[r²SCAN+D3(BJ)] Mo2NbS3Se3 (P3m1), uniaxially strained by -1% along [1-100]: unit-cell parameter a = 3.267 Å, lattice parameter c = 18.78 Å, ρ_calc = 5.873 g/cm³, average nearest-neighbor distance = 2.459 Å, shortest S–neighbor distance in the first coordination shell = 2.411 Å, maximum first-shell bond length around sulfur = 2.443 Å
[DFT (PBEsol)] Tl3Pu (Pm-3m): unit-cell parameter a = 4.685 Å, ρ_calc = 13.84 g/cm³, average nearest-neighbor distance = 3.313 Å; vs measured: Tl3Pu (disordered Mg type, P63/mmc): density 12.4 g/cm³ (from X-ray cell)
[DFT (r2SCAN)] tetragonal Mo5Si3 (I4/mcm), at 6 GPa: unit-cell parameter a = 9.584 Å, lattice parameter c = 4.854 Å, ρ_calc = 8.403 g/cm³, average nearest-neighbor distance = 2.488 Å, shortest Si–neighbor distance in the first coordination shell = 2.427 Å, maximum first-shell bond length around silicon = 2.780 Å; vs measured: Mo5Si3 (W5Si3 type, I4/mcm) at ambient pressure: a = 9.642, c = 4.905 Å; Mo5Si3 (tetragonal, I4/mcm) at ambient pressure: density 8.24 g/cm³
[DFT (PBEsol)] MnAu3Ga (P21/m), spins ferromagnetic: unit-cell parameter a = 4.756 Å, lattice parameter b = 4.684 Å, lattice parameter c = 7.557 Å, ρ_calc = 14.83 g/cm³, average nearest-neighbor distance = 2.725 Å, angle β between the conventional lattice vectors a and c = 107.9 deg
[DFT (r2SCAN)] Sn2InLu (P4/nmm): unit-cell parameter a = 4.405 Å, lattice parameter c = 10.13 Å, ρ_calc = 8.905 g/cm³, average nearest-neighbor distance = 3.121 Å, shortest Sn–neighbor distance in the first coordination shell = 3.115 Å, maximum first-shell bond length around tin = 3.487 Å
[DFT (r2SCAN)] SnMnAgTlBr6 (R3): unit-cell parameter a = 7.533 Å, lattice parameter c = 19.07 Å, ρ_calc = 5.130 g/cm³, average nearest-neighbor distance = 2.784 Å
[DFT (PBEsol)] CuCo (P3m1), 2 GPa: unit-cell parameter a = 2.467 Å, lattice parameter c = 8.154 Å, ρ_calc = 9.466 g/cm³, average nearest-neighbor distance = 2.422 Å, shortest interatomic distance involving Cu = 2.467 Å
[DFT (r2SCAN)] Pb3HgSe2Te2 (Cmmm): unit-cell parameter a = 8.735 Å, lattice parameter b = 13.01 Å, lattice parameter c = 4.353 Å, ρ_calc = 8.293 g/cm³, average nearest-neighbor distance = 3.038 Å, shortest Te–neighbor distance in the first coordination shell = 2.958 Å
[DFT (r2SCAN)] Ni3In (P63/mmc), at 4 GPa: unit-cell parameter a = 5.245 Å, lattice parameter c = 4.159 Å, ρ_calc = 9.751 g/cm³, average nearest-neighbor distance = 2.503 Å, shortest Ni–neighbor distance in the first coordination shell = 2.463 Å, maximum first-shell bond length around nickel = 2.781 Å; vs measured: Ni3In (Ni3Sn type, P63/mmc) at ambient pressure: a = 5.32, c = 4.24 Å
[hybrid DFT (HSE06)] Al6N5As (R3), -0.5% biaxial strain in the (0001) plane: unit-cell parameter a = 5.601 Å, lattice parameter c = 15.70 Å, ρ_calc = 3.583 g/cm³, average nearest-neighbor distance = 1.940 Å, shortest As–neighbor distance in the first coordination shell = 2.279 Å, maximum first-shell bond length around arsenic = 2.284 Å
[HSE06+D3] Ga3In5Se7S (P3m1), 0.5 GPa: unit-cell parameter a = 3.885 Å, lattice parameter c = 33.25 Å, ρ_calc = 5.228 g/cm³, average nearest-neighbor distance = 2.552 Å, shortest In–neighbor distance in the first coordination shell = 2.604 Å, maximum first-shell bond length around indium = 2.774 Å
[DFT (PBEsol)] molybdenum hemicarbide (Pnma): unit-cell parameter a = 10.40 Å, lattice parameter b = 3.022 Å, lattice parameter c = 4.644 Å, ρ_calc = 9.279 g/cm³, average nearest-neighbor distance = 2.096 Å; vs measured: Mo2C (phase not stated): density 9.2 g/cm³ (X-ray (theoretical) density)